Computed values

crystal  space group  case  theory  average DOS within approximately ±0.2 eV of the Fermi level [states/eV per atom]
La3Au2Si4  C2/m  (010) face, 8.5 Å thick  HSE06 hybrid DFT  0.238